Simulation summary

A neutral Si vacancy (site 2 of 2) in HfZrSi2O8 (space group I-4) (60-atom cell) was studied in PBE, where its mean outward shift of the defect site's first shell of neighbours equals 0.189 Å and its largest shift of a host atom equals 0.200 Å.

SnGe4Si7 (space group Cm) was studied in r2SCAN, where its lattice constant a equals 20.59 Å, its lattice constant b equals 3.960 Å, its lattice constant c equals 6.870 Å and its β of the conventional cell equals 109.5 °.